First-principles data

We ran r²SCAN on orthorhombic InAlGa2Sb4 (Amm2, no. 38) and found that its calculated band gap is 0.41 eV.
We ran B3PW91 on trigonal GaB2P3 (P3m1, no. 156) and found that its calculated band gap is 1.26 eV.